- Ba4Bi2O (I4mm): r2SCAN+rVV10 modulus of rigidity 20 GPa, Young's modulus (Y) 50 GPa
- Ag4Pt3 (R-3m): DFT (r2SCAN) volume per atom 16.1 A^3/atom